First-principles data

* PPbF₇ (P-1, triclinic): DFT (LDA) energy of formation -2.73 eV/atom
* Ga7P5Sb2 (R3m), +1.5% biaxial strain in the (10-10) plane: DFT-PBEsol energy relative to the unstrained cell 3.791 meV/atom, mean in-plane stress, positive in tension 2.026 GPa
* InSe (C2/m, monoclinic), under biaxial strain of -0.5% in the (100) plane: PET-MAD-S 1.6+D3(BJ) (machine-learned potential) (remark: doubtful: it relaxed to a cell whose proportions differ from the given one's by over 8%) volume 26.7 Å³/atom
* BiO₂ (P4₂/mnm, tetragonal), starting from the Imma phase: MS-B86bl energy of formation -0.78 eV/atom
* Na₃ScCl₆ (R3, rhombohedral): PET-OMat-S (machine-learned potential) shear modulus (Hill average) 9.12 GPa, Young's modulus (Hill average) 23.97 GPa, elastic constant C11 34.86 GPa, elastic constant C12 16.72 GPa, elastic constant C13 15.04 GPa, elastic constant C33 31.34 GPa
* C₄H₁₂Cl₂PtS₂ (P2₁/c, monoclinic), at p = 1 GPa: r²SCAN+D3(BJ) (remark: doubtful) hole mass (harmonic mean over directions) 9.280 m_e
* IrAgCu₂Al₄ (P3m1, trigonal), -0.8% axial strain in the [0001] direction: rev-vdW-DF2 density of states within about 0.2 eV of the Fermi level 0.235 states/eV per atom
* Fe2Ni9Pb (P4/mmm): DFT-PBEsol density of states within about 0.4 eV of the Fermi level 0.815 states/eV per atom, spin polarisation near the Fermi level -41.80 %, shear modulus (Hill average) 84.63 GPa, Young's modulus (Hill average) 222.2 GPa, elastic constant C11 284.6 GPa, elastic constant C12 154.0 GPa